Calculations on SrBaPCl (P3m1, No. 156) with DFT (LDA) (remark: doubtful) yield a hole effective mass (harmonic mean over directions) of 2.279 m₀. Calculations on ordered RbBr$_{0.5}$I$_{0.5}$ (R$\bar{3}$m, No. 166) with BEEF-vdW (remark: without LO-TO splitting) yield a highest optical phonon frequency at Γ of 83 cm⁻¹.